Calculated properties

* AlH2Br* on Al-terminated D0₂₃ (tI16) ZrAl3(110): detailed balance with unit sticking on RPBE//rev-vdW-DF2 (remark: the same calculation in rev-vdW-DF2 missed its lab check on binding energies) base-10 logarithm of the desorption rate constant in s⁻¹ at 200 °C -0.4, base-10 logarithm of the desorption rate constant in s⁻¹ at 300 °C 2.7, base-10 logarithm of the desorption rate constant in s⁻¹ at 400 °C 4.8
* amorphous In-Ga-Zn-O (In:Ga:Zn = 2:3:1), O atom (neighbours Ga at 1.79 Å (which has 4 O), In at 2.11 Å (5 O), In at 2.14 Å (6 O); 3.22 Å from the defect) at an O vacancy with one H 2.5 Å away (charge -1; as H on metal; the missing O was bonded to 2 Ga and 1 Zn; the metals nearest to the vacant site are Ga at 1.4 Å, Zn at 1.6 Å, Ga at 2.9 Å, Ga at 3.4 Å and Zn at 3.4 Å): HSE06 ΔSCF on r²SCAN geometries (remark: not checked against measurements; a learned potential made the glass; metals trap two of the electrons, and in HSE06 such forms are almost never as stable as charge +1; without the cell's charged background, about 0.2 eV higher per unit of positive charge) O 1s XPS binding energy shift vs. the mean over O atoms in the defect-free film -0.11 eV